C$_{8}$H$_{14}$N$_{4}$O in P$\bar{1}$ / r2SCAN+rVV10 / ⟨q$_{Bader}$⟩(C): 0.42 e / ⟨q$_{Bader}$⟩(H): 0.10 e / ⟨q$_{Bader}$⟩(O): -1.26 e / ⟨q$_{Bader}$⟩(N): -0.88 e
Gd3CuO6 in P-1 / r2SCAN / ⟨q$_{Bader}$⟩(Gd): 2.14 e / ⟨q$_{Bader}$⟩(Cu): 1.24 e / ⟨q$_{Bader}$⟩(O): -1.28 e
KCdBr$_{2}$F in P2$_{1}$/m / r2SCAN+rVV10 / ⟨q$_{Bader}$⟩(K): 0.88 e / ⟨q$_{Bader}$⟩(Cd): 1.17 e / ⟨q$_{Bader}$⟩(Br): -0.61 e / ⟨q$_{Bader}$⟩(F): -0.82 e
A15 Nb$_{3}$Ga / r2SCAN / ⟨q$_{Bader}$⟩(Nb): 0.30 e / ⟨q$_{Bader}$⟩(Ga): -0.89 e
MgAl$_{6}$O$_{10}$ in Cm / r2SCAN / ⟨q$_{Bader}$⟩(Mg): 1.75 e / ⟨q$_{Bader}$⟩(Al): 2.58 e / ⟨q$_{Bader}$⟩(O): -1.72 e
CdF6MnTl2 in Fm-3m / r2SCAN+U / ⟨q$_{Bader}$⟩(Tl): 0.88 e / ⟨q$_{Bader}$⟩(Cd): 1.48 e / ⟨q$_{Bader}$⟩(Mn): 1.66 e / ⟨q$_{Bader}$⟩(F): -0.82 e
CaGeBr4 in C2/m / r2SCAN+rVV10 / ⟨q$_{Bader}$⟩(Ca): 1.55 e / ⟨q$_{Bader}$⟩(Ge): 1.00 e / ⟨q$_{Bader}$⟩(Br): -0.64 e
Eu$_{2}$RuH$_{6}$ in Fm$\bar{3}$m / r2SCAN / ⟨q$_{Bader}$⟩(Eu): 1.46 e / ⟨q$_{Bader}$⟩(Ru): 0.05 e / ⟨q$_{Bader}$⟩(H): -0.49 e
La$_{3}$ZrP$_{5}$ in P6$_{3}$/mcm / r2SCAN / ⟨q$_{Bader}$⟩(La): 1.67 e / ⟨q$_{Bader}$⟩(Zr): 1.68 e / ⟨q$_{Bader}$⟩(P): -1.34 e
C$_{8}$H$_{24}$Cl$_{6}$N$_{2}$Re in Fm$\bar{3}$m / r2SCAN+rVV10 / ⟨q$_{Bader}$⟩(N): -1.06 e / ⟨q$_{Bader}$⟩(H): 0.09 e / ⟨q$_{Bader}$⟩(Re): 1.85 e / ⟨q$_{Bader}$⟩(C): 0.22 e / ⟨q$_{Bader}$⟩(Cl): -0.59 e
Cs2PoSe in Pnma / r2SCAN+rVV10 / ⟨q$_{Bader}$⟩(Cs): 0.74 e / ⟨q$_{Bader}$⟩(Po): -0.46 e / ⟨q$_{Bader}$⟩(Se): -1.03 e
Ac2AgNiO6 in P21/c / r2SCAN+U / ⟨q$_{Bader}$⟩(Ag): 1.16 e / ⟨q$_{Bader}$⟩(Ni): 1.41 e / ⟨q$_{Bader}$⟩(Ac): 2.29 e / ⟨q$_{Bader}$⟩(O): -1.19 e
HgNi$_{2}$TeO$_{6}$ in R3 / r2SCAN+U / ⟨q$_{Bader}$⟩(Hg): 1.13 e / ⟨q$_{Bader}$⟩(Ni): 1.35 e / ⟨q$_{Bader}$⟩(Te): 3.32 e / ⟨q$_{Bader}$⟩(O): -1.19 e
Li4Gd3Si4 in Immm / r2SCAN / ⟨q$_{Bader}$⟩(Li): 0.83 e / ⟨q$_{Bader}$⟩(Gd): 1.46 e / ⟨q$_{Bader}$⟩(Si): -1.93 e
Sr$_{2}$Pt$_{4}$InAs$_{3}$ in P$\bar{4}$m2 / r2SCAN / ⟨q$_{Bader}$⟩(Sr): 1.44 e / ⟨q$_{Bader}$⟩(Pt): -0.82 e / ⟨q$_{Bader}$⟩(In): 0.63 e / ⟨q$_{Bader}$⟩(As): -0.08 e
Ac$_{4}$AgO$_{7}$ in C2/m / r2SCAN / ⟨q$_{Bader}$⟩(Ag): 0.76 e / ⟨q$_{Bader}$⟩(Ac): 2.22 e / ⟨q$_{Bader}$⟩(O): -1.38 e